DFT results

According to HISS+SOC, AgCuAl2 (I-4m2) has a density of states within about 0.2 eV of the Fermi level of 0.284 states/eV per atom and a mean Fermi velocity of 11.11 10⁵ m/s. At the LDA level, Ga₂B₃As₃Sb₂ (No. 44) shows a density of states within about 0.2 eV of the Fermi level of 0.057 states/eV per atom. According to PBEsol, NiSn (No. 194) (-1.5% strain applied along the [0001] axis) has a density of states within about 0.2 eV of the Fermi level of 0.502 states/eV per atom, a mean Fermi velocity of 7.291 10⁵ m/s, an energy relative to the unstrained cell of 1.732 meV/atom and a uniaxial stress, positive in tension of -2.301 GPa. According to TM, HfZr4Zn (P4/mmm) has a density of states within about 0.2 eV of the Fermi level of 1.288 states/eV per atom. At the r2SCAN level, NbVW₂ (No. 65) shows a density of states within about 0.2 eV of the Fermi level of 0.723 states/eV per atom, a mean Fermi velocity of 5.310 10⁵ m/s, a Drude plasma energy (mean over directions) of 6.991 eV and a resistivity times mean free path, ρλ (mean over directions) of 7.158 10⁻¹⁶ Ω m². At the LDA (VWN) level, VRu3 (Pm-3m) shows a density of states within about 0.2 eV of the Fermi level of 1.171 states/eV per atom and a mean Fermi velocity of 4.297 10⁵ m/s. At the WC level, Mo₂AlC (No. 166) shows a density of states within about 0.2 eV of the Fermi level of 1.083 states/eV per atom and a mean Fermi velocity of 2.955 10⁵ m/s. At the r2SCAN level, InGa₂NAs₂ (No. 8) shows a density of states within about 0.2 eV of the Fermi level of 0.042 states/eV per atom, a shear modulus (Hill average) of 46.60 GPa, a Young's modulus (Hill average) of 118.2 GPa, a Poisson's ratio (Hill average) of 0.268, a Vickers hardness (empirical estimate) of 7.036 GPa and a longitudinal speed of sound in a polycrystal of 5.028 km/s. According to AM05, Ca₃Ag₂Si (No. 123) has a density of states within about 0.2 eV of the Fermi level of 0.489 states/eV per atom. At the optB86b-vdW level, Mn₂FeAl₃ (No. 123) (+6.75% [001]/[110] shear strain) shows a density of states within about 0.2 eV of the Fermi level of 0.725 states/eV per atom, a spin polarisation near the Fermi level of -44.38 % and a largest spin moment on one atom of 1.999 μB. At the r²SCAN-L level, MnRhF₆ (No. 148) (at the lattice parameters of CoRhF₆) shows a density of states within about 0.2 eV of the Fermi level of 0.622 states/eV per atom, a spin polarisation near the Fermi level of 100 % and a largest spin moment on one atom of 3.595 μB. At the rev-vdW-DF2 level, AlHfZn4 (P6/mmm) shows a density of states within about 0.2 eV of the Fermi level of 0.266 states/eV per atom. At the LDA level, Li₂AuGa (No. 216) shows a density of states within about 0.2 eV of the Fermi level of 0.299 states/eV per atom and a mean Fermi velocity of 10.24 10⁵ m/s. At the SCAN+rVV10 level, CaAuGaAl₂ (No. 107) shows a density of states within about 0.2 eV of the Fermi level of 0.308 states/eV per atom. At the PBEsol level, AuNiTe₂ (No. 166) (at the lattice parameters of AgNiTe₂) shows a density of states within about 0.2 eV of the Fermi level of 0.605 states/eV per atom, a mean Fermi velocity of 6.841 10⁵ m/s, a Drude plasma energy (mean over directions) of 6.676 eV, a Drude plasma energy (in the basal plane) of 7.079 eV, a Drude plasma energy (along c) of 5.788 eV and a resistivity times mean free path, ρλ (mean over directions) of 9.090 10⁻¹⁶ Ω m². At the r2SCAN level, Y₂AuZnSi₂ (No. 187) shows a density of states within about 0.2 eV of the Fermi level of 0.553 states/eV per atom. According to WC, La₂AgIn₃ (No. 156) (external pressure of 4.5 GPa) has a density of states within about 0.2 eV of the Fermi level of 0.268 states/eV per atom. According to PBEsol, SrPbP (P4/nmm) has a density of states within about 0.2 eV of the Fermi level of 0.262 states/eV per atom. According to rev-vdW-DF2, SrZrPd₂ (No. 123) has a density of states within about 0.2 eV of the Fermi level of 0.661 states/eV per atom. According to LDA, Mo₂Si (No. 129) (at the lattice parameters of Ti₂Si) has a density of states within about 0.2 eV of the Fermi level of 0.716 states/eV per atom. According to PBEsol, NiAlP (No. 216) has a density of states within about 0.2 eV of the Fermi level of 0.184 states/eV per atom, a mean Fermi velocity of 4.873 10⁵ m/s, a shear modulus (Hill average) of 50.27 GPa, a Young's modulus (Hill average) of 135.5 GPa, an elastic constant C11 of 183.7 GPa and an elastic constant C12 of 130.3 GPa. According to r2SCAN, In3Ga2N4As (R3m) (+1.5% uniaxial strain along [0001]) has a density of states within about 0.2 eV of the Fermi level of 0.053 states/eV per atom, an energy relative to the unstrained cell of 2.176 meV/atom and a uniaxial stress, positive in tension of 3.026 GPa. At the PBEsol level, SrSe₄ (No. 65) shows a density of states within about 0.2 eV of the Fermi level of 0.522 states/eV per atom. At the HSE06 level, Sc₃AuIn₂ (No. 123) (remark: doubtful: it relaxed to a cell whose proportions differ from the given one's by over 8%) shows a density of states within about 0.2 eV of the Fermi level of 0.388 states/eV per atom, a shear modulus (Hill average) of 36.93 GPa, a Young's modulus (Hill average) of 96.12 GPa, an elastic constant C11 of 112.7 GPa, an elastic constant C12 of 68.07 GPa and an elastic constant C13 of 67.02 GPa. According to PBEsol, Rh₂Co₃Ni (No. 12) has a density of states within about 0.2 eV of the Fermi level of 1.345 states/eV per atom, a spin polarisation near the Fermi level of -18.47 %, a shear modulus (Hill average) of 120.3 GPa, a Young's modulus (Hill average) of 308.9 GPa, a largest spin moment on one atom of 1.817 μB and a Poisson's ratio (Hill average) of 0.283. At the r2SCAN level, Ta₂W₂Mo (No. 107) shows a density of states within about 0.2 eV of the Fermi level of 0.493 states/eV per atom. According to PBEsol, MgZr₂Rh (No. 99) (+1.5% strain applied along the [110] axis) has a density of states within about 0.2 eV of the Fermi level of 0.492 states/eV per atom, a mean Fermi velocity of 4.033 10⁵ m/s, an energy relative to the unstrained cell of 1.698 meV/atom and a uniaxial stress, positive in tension of 1.939 GPa. According to r²SCAN+rVV10, Sn₂TaSe₄Te₂ (No. 156) has a density of states within about 0.2 eV of the Fermi level of 0.368 states/eV per atom. According to MS2, CrAg₃Te₄ (No. 215) has a density of states within about 0.2 eV of the Fermi level of 0.578 states/eV per atom, a spin polarisation near the Fermi level of 21.41 % and a largest spin moment on one atom of 2.406 μB. According to rVV10, As4Se3Te3 (Cm) (on the lattice of Sb4Se3Te3) has a density of states within about 0.2 eV of the Fermi level of 0.110 states/eV per atom. According to r2SCAN, Au₂SbTe (No. 38) has a density of states within about 0.2 eV of the Fermi level of 0.425 states/eV per atom, a mean Fermi velocity of 7.498 10⁵ m/s, a Drude plasma energy (mean over directions) of 5.605 eV and a resistivity times mean free path, ρλ (mean over directions) of 14.43 10⁻¹⁶ Ω m². At the r²SCAN+rVV10 level, Pd₃Sn (No. 139) shows a density of states within about 0.2 eV of the Fermi level of 0.321 states/eV per atom and a mean Fermi velocity of 8.593 10⁵ m/s.